Computed values

We ran scalar-relativistic MP2 on an isolated system of one neutral selenium atom and one neutral tungsten atom (lowest-lying state found, unrestricted orbitals) (remark: unlike r2SCAN's) and found that its 2M_S at R = 1.3 Å is 2, its 2M_S at R = 1.4 Å is 2, its 2M_S at R = 1.5 Å is 2, its 2M_S at R = 1.6 Å is 2 and its 2M_S at R = 1.8 Å is 2.
When LiYCu2P2 [P-3m1] (after r2SCAN structural relaxation) is calculated with r2SCAN, the ρλ along the a axis at constant λ is 94.6 ×10⁻¹⁶ Ω m², the ρ₀λ product along c (constant mean free path approximation) is 83.9 ×10⁻¹⁶ Ω m² and the resistivity times electron mean free path (same λ for all states, from the directional mean of the conductivity) is 90.7 ×10⁻¹⁶ Ω m².
When C at the [-111] Σ13 (431) symmetric tilt grain boundary in bcc Mo (solute coverage of one atom per 1.01 nm²) is calculated with r2SCAN (remark: not checked against measurements), the ΔE_seg,FS from interstitial bulk Mo, minimum-energy site on either fracture surface, negative if bound is -1.61 eV.
We ran a collision-limit estimate on ωB97M-V//PBE0-D3(BJ) on the gas-phase reaction SbCl2I → SbCl2 + I (remark: not checked against measurements) and found that its common logarithm of an upper bound on the high-pressure-limit rate constant in s⁻¹ at 200 °C is -5.1, its common logarithm of an upper bound on the high-pressure-limit rate constant in s⁻¹ at 300 °C is -1.4 and its common logarithm of an upper bound on the high-pressure-limit rate constant in s⁻¹ at 400 °C is 1.2.
We ran PBE0-D3(BJ)//ωB97X-D3(BJ) on the reaction Mo(CO)5(PF3)(g) + e⁻ → Mo(CO)5⁺(g) + PF3(g) + 2e⁻ (remark: not checked against measurements) and found that its thermochemical reaction threshold ΔE(0 K) is 9.95 eV.
When the reaction CH3CH2CH2CH2* → CH3CH2CH2CH* + H* on Ni/Si-terminated NiSi(010) (axes b < a < c) is calculated with r²SCAN+rVV10//rev-vdW-DF2 (remark: not checked against measurements), the energy of reaction with all species adsorbed separately is -0.12 eV.
We ran transition-state theory on HSE06-D3(BJ)//r²SCAN+rVV10 on the reaction Mo(CO)6 → Mo(CO)5* + CO on 4H-SiC(0001) slab with every top-layer silicon atom terminated by one hydrogen atom (0.98 nm² surface unit cell, gas-phase pressure of 10 Pa) (remark: r2SCAN+rVV10 missed its lab check on sticking probabilities; on the hexagonally stacked one of this polytype's two terraces; the saddle may be that of another motion) and found that its Arrhenius activation energy of the surface reaction starting from the adsorbed state at 250 °C is 1.46 eV, its log10 of the rate constant from the adsorbed state in s⁻¹ at 250 °C is -0.2, its log10 of the rate constant of the reverse reaction in s⁻¹ at 250 °C is 5.9 and its base-10 logarithm of the reactive sticking coefficient, 250 °C is -13.5.
We ran transition-state theory on rev-vdW-DF2//r²SCAN+rVV10 on the reaction BuPO3H2 → O2P(OH)Bu* + H* (by O-H scission, opening one of the surface's Si-O bonds; BuPO3H2 = butylphosphonic acid) on a-SiO2 (4.1 OH/nm²) (1.45 nm² surface unit cell, gas-phase pressure of 10 Pa) (remark: this method missed its lab check on sticking probabilities; an unconfirmed saddle; one patch of a glass that a learned potential made; the product can fall back, so it assumes a further step that takes 1 s; the slab has a lower form; with estimated vibrations) and found that its log10(r_net / s⁻¹) per site at 150 °C, competing reactions neglected is -4.9, its log10(r_net / s⁻¹) per site at 250 °C, competing reactions neglected is -6.5, its log10(r_net / s⁻¹) per site at 350 °C, competing reactions neglected is -8.2 and its log10(r_net / s⁻¹) per site at 450 °C, competing reactions neglected is -9.4.
When V_O near the interfaces of a HfO2/SiO2 bilayer on Si(001) (4.5 Å deep in amorphous HfO2 from its first interface with SiO2, interface 2, site bonded to 3 Hf) is calculated with HSE06 (remark: one site in one model), the integrated spin density in charge state +1 is 1 Bohr magnetons, the shortest Hf-Hf distance across the vacancy in charge state +1 is 3.80 Å and the maximum Hirshfeld spin moment on a single atom (Hf), charge state +1 is 0.46 Bohr magnetons.
When the reaction Si-H + H2S → Si-SH + H2 of one molecule with one Si-H bond in a-SiN:H with 20 at.% H (Si44N62H26 model) (single representative site, d(Si–H) = 1.48 Å, attacked Si coordination: 2 H + 2 N, leaving H coordination: 1 Si) is calculated with rev-vdW-DF2 on r²SCAN+rVV10 geometries (remark: barely checked against measurements; the glass is a bond-switching model; other bonds change too; probably about 0.2 eV too low, to judge by coupled cluster on molecules), the E_TS (vs. free gas + empty glass) is 1.96 eV.
We ran LAK on r²SCAN geometries on an O atom (bonded to 4 In; 2.87 Å from the defect) at interstitial H (charge -1; as H on metal; nearest metals In at 1.8 Å, In at 2.1 Å, In at 2.9 Å, In at 2.9 Å and In at 3.2 Å) in amorphous In-Ga-Zn oxide (In:Ga:Zn = 10:1:1) (remark: such values missed their lab check; a learned potential made the glass; usually not the lowest form at this charge) and found that its electric quadrupole coupling constant C_Q of the O-17 nucleus is -1.64 MHz.
We ran r²SCAN+rVV10 on rescaled rev-vdW-DF2 geometries on the N adatom on the Al-terminated Al3Ta(110) surface (1.4 nitrogen atoms per square nanometre, energetically most favourable site) (remark: the same calculation in rev-vdW-DF2 missed its lab check on pure metals) and found that its binding energy of N to the surface with respect to gaseous NH3 minus 3/2 H2 (negative when exothermic) is 0.12 eV.
When gaseous GaMeEt (name: ethyl(methyl)gallium) is calculated with PBE0-D3(BJ)//ωB97X-D3(BJ) (remark: not checked against measurements), the vertical ionization energy is 6.88 eV, the adiabatic ionisation potential (AIP) is 5.83 eV, the electron affinity (vertical) is 0.53 eV, the adiabatic electron affinity EA_ad is 0.91 eV and the vertical detachment energy of the anion is 1.18 eV.
When the surface reaction SiFI2(ads) → SiFI(ads) + I(ads) on C49-TiSi2(021) with Si termination (lattice parameters a < c < b) is calculated with RPBE//rev-vdW-DF2 (remark: no saddle, as the path falls straight to the products), the barrier along the proposed path, relative to the adsorbed reactant is 0.15 eV.
We ran PBEsol on rutile-phase TiO2 containing 2 Al in place of Ti and 1 vacant O site per 16 formula units (film orientation: (100), biaxial strain: +2%, space group: P1, configuration: lowest in energy found, axes: ideal rutile cell) (remark: not checked against measurements; the rutile cell can't hold a distortion that may lower it) and found that its lattice parameter a is 4.480 Å, its lattice parameter b is 4.672 Å, its c is 2.992 Å, its formula unit volume V_fu is 31.30 Å^3 and its largest cell-angle deviation Δθ_max from 90° is 1.1 degrees.
We ran LC-ωPBE-D3(BJ)/SMD//B3LYP-D4 on NH3-assisted hydrolysis of the Ge–Ge bond in the germanium cluster model GeH2(GeH3)-GeH3 in aqueous solution (1 M etchant, +3 explicit H2O, direct reaction, no adduct formed) (remark: this method missed its lab check) and found that its ΔG of the reactant complex vs. separated reactants (25 °C) is 26.1 kJ mol⁻¹, its ΔG(INT) relative to isolated reactants (bond cleaved, new group on central atom, T = 25 °C) is 129.0 kJ mol⁻¹, its relative Gibbs energy of TS2 (hydrogen transfer, 25 °C, separated reactants as zero) is 145.5 kJ mol⁻¹ and its ΔG(separated reactants → product complex) at 25 °C is 40.2 kJ mol⁻¹.
When BaPtSn3 [I4mm] (r2SCAN structure) is calculated with LAK + Boltzmann transport with a constant mean free path (remark: the same calculation in r2SCAN missed its lab check), the initial slope dρ_H/dB of the ordinary Hall resistivity for B ∥ a at 295 K (negative if electron-like) is 0.466 ×10⁻¹⁰ m³/C, the R_H (ordinary, B → 0, B ∥ c, T = 295 K, negative if electron-like) is 6.83 ×10⁻¹⁰ m³/C and the ordinary Hall effect (OHE) coefficient averaged over orientations at 295 K (weak field, negative for electrons) is 2.59 ×10⁻¹⁰ m³/C.
When the Σ99 (771)[1-10] symmetric tilt grain boundary in fcc Ir is calculated with r²SCAN + Landauer transport (remark: this method missed its lab check), the specific resistance is 0.422 fΩ m², the mean reflection coefficient for electrons is 45.8 % and the G/A (Landauer) is 1.086 ×10¹⁵ S/m².
We ran RPBE-D3//r²SCAN+rVV10 on GaMe3 adsorbed on bare monoclinic HfO2(-111) (undissociated, 0.76 molecules/nm²) (remark: not checked against measurements) and found that its adsorption energy (negative if bound) is -1.09 eV.
We ran RPBE on rescaled rev-vdW-DF2 geometries on the ZrSi2(021) slab with one Al atom substituted at the Zr site 4.3 Å below its Si-terminated surface (axes c < a < b) (remark: the same calculation in rev-vdW-DF2 missed its lab check on pure metals) and found that its ΔE_sub (Al from Al(s), Zr to Zr(s)) is 3.81 eV.
We ran r²SCAN + Boltzmann transport on bcc Mo(110) under a thin melt-quenched Ru layer (overlayer of 28 atoms/nm², configurational average (n = 2), 112 Å² surface supercell) (remark: this method missed its lab check; a learned potential made the layer; so thin a layer can crystallize, which makes the result depend on the cell; the samples are probably one ordered structure) and found that its diffusivity of surface scattering, 1 - p (0 if perfectly specular) is 0.417, its one surface's contribution to (ρ − ρ_0)d in a thick film, averaged over all current directions is 4.39 μΩ cm nm, its (ρ_film − ρ_0)·t/2 for a thick film with two identical surfaces, j ∥ [001] is 5.54 μΩ cm nm and its (ρ_film − ρ_0)·t/2 for a thick film with two identical surfaces, j ∥ [1-10] is 3.24 μΩ cm nm.
We ran r²SCAN+rVV10 on C2H6 adsorbed at the fluorinated (-111) face of monoclinic ZrO2, 18.0 F per square nanometre (undissociated, 0.75 molecules/nm²) (remark: the surface is metastable, as it has a lower form) and found that its E_def,surf is 0.02 eV, its molecular deformation energy on adsorption is 0.01 eV, its interaction term of the adsorption energy, with adsorbate and surface in their deformed geometries is -0.30 eV and its nonlocal dispersion contribution to the adsorption energy is -0.19 eV.
When the gas-phase reaction ScCp2Cl → ScCp2 + Cl is calculated with CCSD(T)//PBE0-D3(BJ) (remark: not checked against measurements), the bond dissociation enthalpy at 298 K is 494.5 kJ mol⁻¹.
When COH(a) → CO(a) + H(a) on the Ru(10-15) facet is calculated with harmonic transition-state theory on r²SCAN+rVV10//rev-vdW-DF2 (remark: the same calculation in rev-vdW-DF2 missed its lab check on barriers), the log10(k_f/s⁻¹) at 200 °C is 9.7, the log10(k_f/s⁻¹) at 300 °C is 10.2, the log10(k_f/s⁻¹) at 400 °C is 10.6 and the log10 k_b (s⁻¹ per site, unit coverages) at 300 °C is 0.1.
When the gas-phase dissociative ionization e⁻ + PH(OMe) → PH + OCH3⁺ (rearranged) + 2 e⁻ is calculated with r²SCAN-D4//ωB97X-D3(BJ) (remark: not checked against measurements), the thermochemical reaction threshold ΔE(0 K) is 10.59 eV.
We ran r2SCAN on an O atom (bonded to 1 Ga and 3 Zn; 3.80 Å from the defect) at interstitial H (charge +1; as a hydroxyl; nearest metals Zn at 2.5 Å, Ga at 2.5 Å, Zn at 2.5 Å, Ga at 2.7 Å and Zn at 3.0 Å) in InGaZnO4 (amorphous, low density, 5.53 g/cm³) (remark: such values missed their lab check; a learned potential made the glass) and found that its electric quadrupole coupling constant C_Q of the O-17 nucleus is -3.46 MHz and its quadrupolar asymmetry is 0.87.
We ran optB88-vdW//rev-vdW-DF2 on AlH2Cl(a) → AlHCl(a) + H(a) on the W(110) facet (remark: this method puts whole depositions too far uphill) and found that its energy of reaction with all species adsorbed separately is -0.14 eV.
When the reaction O-H* + MoO2Cl2 → O-MoO2Cl* + HCl at a full inhibitor layer of phenol (bound by phenol + OH* → C6H5O* + H2O; 3.6 per nm²), less one molecule per cell, on a-Al2O3 (7.2 OH/nm²) (1.11 nm² surface unit cell, gas-phase pressure of 10 Pa) is calculated with transition-state theory on HSE06-D3(BJ)//r²SCAN+rVV10 (remark: not checked against measurements; one patch of a glass that a learned potential made; the slab has a lower form; with estimated vibrations), the log10(r_net / s⁻¹) per site at 250 °C, competing reactions neglected is -0.1, the log10(r_net / s⁻¹) per site at 400 °C, competing reactions neglected is -0.3 and the log10(r_net / s⁻¹) per site at 550 °C, competing reactions neglected is -0.4.
We ran HSE06 on the C–C complex (C(i)–C(i)) in Si (charge -1, spin 1/2, about Cs symmetry, nucleus: Si with 2 C at 1.78 to 1.86 Å and 3 Si at 2.32 to 2.48 Å, 1.86 Å from the atom with the most spin, mean of 2 alike) (remark: the isotropic part lacks core polarization) and found that its isotropic ²⁹Si hyperfine parameter A_iso is 29.6 MHz and its axial component b of the ²⁹Si hyperfine tensor (A∥ = a + 2b) is -0.86 MHz.
We ran LAK on r²SCAN geometries on an O atom (bonded to 4 In; 2.79 Å from the defect) at interstitial H (charge -1; as H on metal; nearest metals In at 1.7 Å, Zn at 2.3 Å, Ga at 3.0 Å, In at 3.4 Å and In at 3.4 Å) in amorphous mixed oxide of indium, gallium and zinc in the atomic proportions 2:1:1 (remark: such values missed their lab check; a learned potential made the glass; usually not the lowest form at this charge) and found that its electric quadrupole coupling constant C_Q of the O-17 nucleus is -1.94 MHz.
We ran PBE0-D3(BJ)//ωB97X-D3(BJ) on the gas-phase reaction MoO2Br2 + C6H5OH → MoO2(OC6H5)Br + HBr (second reactant: a molecular model of a phenolic hydroxyl; surface modeled: an oxidised carbon mask, or a resist) (remark: not checked against measurements) and found that its reaction enthalpy ΔH_r (298 K) is 19.7 kJ mol⁻¹.
When SiClOH_ads → SiOH_ads + Cl_ads on silicon-terminated Mo5Si3(110) is calculated with RPBE//rev-vdW-DF2, the E_TS − E_IS, with the adsorbed reactant as initial state is 0.88 eV.